Computed values

According to PBE0-D3(BJ)/SMD//B3LYP-D4 with 12 explicit outer waters, the aqueous half-reaction [Ir(OH)6]²⁻ + H⁺ + e⁻ ⇌ [Ir(OH)5(H2O)]²⁻ (remark: the method's mean absolute error on like measurements is 0.19 V) has a standard half-cell reduction potential versus SHE of 0.47 V.